Crystal; System; Functional; Remark; Result
O vacancy with added H near the interface of SiO₂ on Si₀.₇₅Ge₀.₂₅(001) strained to Si; 0.4 Å deep in a-SiO₂, measured from interface 1; TASK; "one site in one model; one charge is only metastable; its rebonding leaves an atom further out short of a bond; its depth differs with its charge; the same calculation in HSE06 missed its lab check"; transition level above valence band of Si0.75Ge0.25 (0/-1) 1.09 eV
In on Si's site with added H near the interface of pseudomorphic Si0.75Ge0.25 on Si(001); located in Si, interface 1 at a distance of 3.4 Å; TASK; "one site in one model; a metastable level in HSE06; the passivant doesn't stay bonded at the defect; the same calculation in HSE06 missed its lab check"; transition level above valence band of Si0.75Ge0.25 (-1/-2) 0.42 eV